Computed values

According to DFT (r2SCAN), Ta6NbPt (space group Amm2) has a 450 nm reflectance of 58 %, a 550 nm reflectance of 63 %, a 633 nm reflectance of 66 % and a 650 nm reflectance of 67 %.

According to DFT (r2SCAN), LaMg6Zn4 (space group P-6m2) has a 450 nm reflectance of 66 %, a 550 nm reflectance of 66 %, a 633 nm reflectance of 69 % and a 650 nm reflectance of 70 %.

At the DFT (r2SCAN) level, Sr$_{2}$AuGa$_{7}$ (space group P4mm, tetragonal) shows a 450 nm reflectance of 58 %, a 550 nm reflectance of 58 %, a 633 nm reflectance of 61 % and a 650 nm reflectance of 60 %.

According to DFT (r2SCAN), Ca$_{3}$Pd$_{3}$Al$_{8}$ (space group C2/m, monoclinic) has a 450 nm reflectance of 53 %, a 550 nm reflectance of 60 %, a 633 nm reflectance of 61 % and a 650 nm reflectance of 61 %.

According to DFT (r2SCAN), CePaN$_{2}$ (space group R$\bar{3}$m, rhombohedral) has a 450 nm reflectance of 24 %, a 550 nm reflectance of 27 %, a 633 nm reflectance of 38 % and a 650 nm reflectance of 42 %.

At the DFT (r2SCAN) level, Sr$_{3}$Pd$_{4}$Ga$_{2}$ (space group C2/m, monoclinic) shows a 450 nm reflectance of 45 %, a 550 nm reflectance of 54 %, a 633 nm reflectance of 62 % and a 650 nm reflectance of 64 %.

According to DFT (r2SCAN), Y2CoIr3Si4 (space group P-4m2) has a 450 nm reflectance of 47 %, a 550 nm reflectance of 52 %, a 633 nm reflectance of 56 % and a 650 nm reflectance of 56 %.

According to DFT (r2SCAN), Pa$_{2}$MoSi$_{2}$ (space group P4/mbm, tetragonal) has a 450 nm reflectance of 54 %, a 550 nm reflectance of 55 %, a 633 nm reflectance of 58 % and a 650 nm reflectance of 58 %.

At the DFT (r2SCAN) level, PdPtZnAl (space group F$\bar{4}$3m, cubic) shows a 450 nm reflectance of 37 %, a 550 nm reflectance of 59 %, a 633 nm reflectance of 74 % and a 650 nm reflectance of 77 %.

At the DFT (r2SCAN) level, La$_{6}$PtZn$_{5}$ (space group Cmmm, orthorhombic) shows a 450 nm reflectance of 62 %, a 550 nm reflectance of 62 %, a 633 nm reflectance of 59 % and a 650 nm reflectance of 58 %.

According to DFT (r2SCAN), CaAg$_{4}$As$_{2}$ (space group R$\bar{3}$m, rhombohedral) has a 450 nm reflectance of 44 %, a 550 nm reflectance of 50 %, a 633 nm reflectance of 50 % and a 650 nm reflectance of 50 %.

According to DFT (r2SCAN), Mg$_{4}$Ag$_{3}$Au (space group R$\bar{3}$m, rhombohedral) has a 450 nm reflectance of 84 %, a 550 nm reflectance of 81 %, a 633 nm reflectance of 72 % and a 650 nm reflectance of 71 %.

At the DFT (r2SCAN) level, Y$_{2}$GeSi$_{2}$ (space group Immm, orthorhombic) shows a 450 nm reflectance of 56 %, a 550 nm reflectance of 58 %, a 633 nm reflectance of 57 % and a 650 nm reflectance of 57 %.

At the DFT (r2SCAN) level, TiV2Rh9 (space group P4/mmm) shows a 450 nm reflectance of 75 %, a 550 nm reflectance of 76 %, a 633 nm reflectance of 71 % and a 650 nm reflectance of 70 %.

According to DFT (r2SCAN), CaNiCuZn (space group R3m) has a 450 nm reflectance of 54 %, a 550 nm reflectance of 60 %, a 633 nm reflectance of 62 % and a 650 nm reflectance of 62 %.

At the r2SCAN+rVV10 level, La$_{5}$AlSe$_{4}$ (space group I4/m, tetragonal) shows a 450 nm reflectance of 25 %, a 550 nm reflectance of 33 %, a 633 nm reflectance of 36 % and a 650 nm reflectance of 37 %.

According to DFT (r2SCAN), Hf3TiN (space group C2/m) has a 450 nm reflectance of 51 %, a 550 nm reflectance of 52 %, a 633 nm reflectance of 51 % and a 650 nm reflectance of 51 %.

According to DFT (r2SCAN), Ca2Pd2Ag (space group C2/c) has a 450 nm reflectance of 46 %, a 550 nm reflectance of 50 %, a 633 nm reflectance of 54 % and a 650 nm reflectance of 55 %.

According to DFT (r2SCAN), BaYPd2As2 (space group P-3m1) has a 450 nm reflectance of 29 %, a 550 nm reflectance of 46 %, a 633 nm reflectance of 47 % and a 650 nm reflectance of 46 %.

According to r2SCAN+rVV10, La$_{2}$Si$_{2}$I (space group Imma, orthorhombic) has a 450 nm reflectance of 32 %, a 550 nm reflectance of 39 %, a 633 nm reflectance of 46 % and a 650 nm reflectance of 47 %.

According to DFT (r2SCAN), Ba$_{2}$SrAl$_{2}$Sn$_{2}$ (space group Immm, orthorhombic) has a 450 nm reflectance of 46 %, a 550 nm reflectance of 44 %, a 633 nm reflectance of 44 % and a 650 nm reflectance of 44 %.

According to DFT (r2SCAN), Pd$_{6}$Au$_{5}$Ga (space group Immm, orthorhombic) has a 450 nm reflectance of 54 %, a 550 nm reflectance of 60 %, a 633 nm reflectance of 63 % and a 650 nm reflectance of 64 %.

At the DFT (r2SCAN) level, Mg$_{3}$PdCu$_{2}$ (space group P$\bar{3}$m1, trigonal) shows a 450 nm reflectance of 71 %, a 550 nm reflectance of 72 %, a 633 nm reflectance of 72 % and a 650 nm reflectance of 73 %.

At the r2SCAN+rVV10 level, La6RhSe5 (space group C2/m) shows a 450 nm reflectance of 31 %, a 550 nm reflectance of 19 %, a 633 nm reflectance of 25 % and a 650 nm reflectance of 26 %.